Computed values

r²SCAN run on scheelite-type silver(I) perrhenate finished: CBM effective mass = 1.10 m0
HSEsol run on stannic selenide, isolated sheet finished: E_vac − E_CBM = 5.17 eV
GGA-PBE run on ZrO2 (Pca21), +1% biaxial strain in the (001) plane finished: harmonic mean of the directional hole effective masses = 1.880 m0, E_strained − E_unstrained = 2.725 meV per atom, average in-plane stress (σ_xx + σ_yy)/2 (tensile > 0) = 3.655 GPa
rev-vdW-DF2 run on SbTe₂ (No. 164) finished: crystallographic density D_x = 6.604 g/cm^3, average nearest-neighbor distance ⟨d_NN⟩ = 3.080 Å, length of lattice vector a = 4.245 Å, length of lattice vector c = 6.074 Å, mean distance between the antimony site and the 6 closest atoms = 3.080 Å
r²SCAN run on BaCaZr₂O₆ (No. 123) (remark: doubtful: it includes the strain energy of another functional's geometry) finished: formation energy per atom = -3.53 eV per atom
GGA-PBEsol run on KBeN (No. 64) finished: formation energy per atom = -0.55 eV per atom
B3LYP run on Al₃ScN₄ (No. 215), +1.6% axial strain in the [110] direction finished: computed lowest direct band-gap energy E_dir = 5.386 eV
GGA-PBEsol run on Hf2SnO6 (P-3m1) finished: length of lattice vector a = 3.541 Å, length of lattice vector c = 8.945 Å, crystallographic density D_x = 9.773 g/cm^3, average nearest-neighbor distance ⟨d_NN⟩ = 2.179 Å
PBEsol0 run on CdSiNSb (No. 156) finished: computed lowest direct band-gap energy E_dir = 0.848 eV
GGA-PBE run on PbHfO₂S (No. 123), pressure: 6 GPa finished: lowest zone-center optical phonon frequency (negative if imaginary) = -167.3 cm⁻¹
GGA-PBEsol run on 4H-gold (No. 194), +1.5% axial strain in the [0001] direction finished: mean Fermi velocity ⟨v_F⟩ = 12.97 10⁵ m/s, E_strained − E_unstrained = 1.016 meV per atom, uniaxial stress (tension positive) = 1.609 GPa
r²SCAN run on Sr₂HfSnO₆ (No. 87) finished: computed lowest direct band-gap energy E_dir = 4.968 eV
GGA-PBEsol run on Ge₂MoCrTe₆, isolated sheet, in-plane ε_xx = ε_yy = +1% finished: VBM depth below vacuum = 5.06 eV
PBE+U run on LiCuFeO₂ (No. 62) finished: total magnetic moment per atom = 0.00 Bohr magnetons per atom
LDA run on AuGaO2 (P3m1) finished: mean Fermi velocity ⟨v_F⟩ = 1.296 10⁵ m/s
r2SCAN+D3(BJ) run on MgHg4S5 (R3m) (remark: doubtful: it includes the strain energy of another functional's geometry) finished: formation energy per atom = -0.51 eV per atom